DFT results

Within Boltzmann equation in r2SCAN, CdZnTeSe [R3m] is found to have a fraction of the phonon thermal conductivity carried by interband tunneling at 300 K (r2SCAN BTE) of 1.05 %, a ratio of maximum to minimum directional lattice thermal conductivity at 300 K from the Boltzmann transport equation with the r2SCAN functional of 1.13, a 300 K lattice thermal conductivity (LTC) in the lowest-κ direction from r2SCAN Boltzmann transport calculations of 6.41 W m-1 K-1, a mean fractional phonon linewidth at T = 300 K from r²SCAN Boltzmann transport calculations of 1.76 % and a r²SCAN-calculated mean κph at 300 K of 6.97 W m-1 K-1.
MgCd2ZnTe4 [I-4] was studied in Boltzmann equation in the hybrid HSE06, where its fractional contribution of the wave-like channel to κph at T = 300 K (BTE, HSE06 force constants) equals 1.29 %, its κL,max/κL,min at 300 K (HSE06, BTE) equals 1.05, its lattice thermal conductivity along the least conductive direction at 300 K (BTE, HSE06) equals 5.26 W m-1 K-1, its average phonon linewidth as a percentage of frequency at 300 K from a BTE calculation at the HSE06 level equals 1.23 % and its HSE06 lattice thermal conductivity κ_lat at 300 K, averaged over x, y and z equals 5.4 W m-1 K-1.
Within Monte Carlo on r2SCAN's valleys, RhSbAs [P2_1/c, monoclinic] (bands: r2scan, direction: fastest, kelvin: 300, field: 100, length: 50) is found to have a longitudinal electron mobility (∥ E, Monte Carlo) of 450 cm²/(V s).
La2NiP2 [P63/mmc] was studied in r2SCAN meta-GGA, where its atomic volume equals 22.5 Å³/atom.